DFT results

When ordered Sn0.5Ge0.5Se0.25S0.5Te0.25 (Pm) is calculated with DSH+SOC, the computed E_gap is 0.51 eV. We ran PET-OMat-S (machine-learned potential) on IrCo4 (R-3m) and found that its bulk elastic modulus is 206 GPa. We ran hybrid DFT (HSE06) on ScSeH (P-6m2) (remark: without LO-TO splitting) and found that its ω_max(Γ) is 1047 cm⁻¹. We ran DFT (r2SCAN) on LiGaSeS (I2_12_12_1) (-1.5% biaxial strain in the (001) plane) and found that its relative change in the (001) interplanar spacing is 1.816 %. When ordered Cs0.25K0.25Rb0.5MgBi (I4mm) is calculated with AM05, the me* is 0.06 m₀. We ran DFT (PBEsol) on AgCr4NiS8 (F-43m) (remark: doubtful) and found that its magnetization M is 0.65 μ_B/atom. When Ti3Ta2NbMn3Ru3 (Cmm2) is calculated with hybrid DFT (HSE06), the mean density of states in a window of roughly ±0.4 eV centred on EF is 0.184 states/eV per atom. We ran hybrid DFT (HSE06) on AgHf2Ti (P4/mmm) and found that its mean density of states in a window of roughly ±0.2 eV centred on EF is 0.502 states/eV per atom, its average electron speed at the Fermi level is 2.847 10⁵ m/s, its VRH shear modulus G is 58.41 GPa, its VRH Young's modulus is 149.4 GPa, its single-crystal elastic constant C11 is 198.1 GPa and its single-crystal elastic constant C12 is 42.74 GPa.